AlMe3 adsorbed on α-cristobalite SiO2(101) with 4.9 single silanols per nm² (coverage 0.61 per nm², intact) was studied in RPA@PBEsol//r²SCAN+rVV10 (remark: not checked against measurements; counts from the monomer, though the vapour can be largely dimers), where its adsorption energy (negative if bound) equals -0.97 eV.